RbCd(SCN)3 [P2_1/c], (010) surface plane by r²SCAN => valence band maximum below the vacuum level 5.53 eV
ScTaN2 [P6_3/mmc] by G₀W₀@r2SCAN => G0W0 quasiparticle lifetime of electrons 2 eV above the Fermi level 14.6 fs, electron inelastic mean free path λ at 2 eV in the G0W0 approximation 6.0 nm, electron inelastic mean free path λ at 5 eV in the G0W0 approximation 1.1 nm, quasihole lifetime at 2 eV from one-shot GW 18.3 fs, inelastic scattering length of holes at 2 eV in the G0W0 approximation 8.6 nm
Pb2ZrTiO6 [I4mm] by DD-r2SCANH with spin-orbit coupling => calculated energy gap 3.55 eV
MgCdSeS [P3m1] by r2SCAN+rVV10 => BTE-calculated LTC along the a axis at room temperature using r2SCAN 10.08 W/m-K, r2SCAN lattice thermal conductivity κL in the b direction at room temperature from the phonon Boltzmann equation 10.08 W/m-K, lattice thermal conductivity along [001] at room temperature obtained by solving the BTE with r2SCAN force constants 6.96 W/m-K, phonon mean free path at which the normalized cumulative κL reaches 0.5 (BTE with r2SCAN, T = 300 K) 33.0 nm, direction-averaged phonon thermal conductivity of the isotopically pure crystal at room temperature from the Boltzmann transport equation with r2SCAN 9.34 W/m-K, four-phonon scattering rate of heat-carrying phonons normalized to their total rate at room temperature (Boltzmann equation, r2SCAN functional) 20.6 %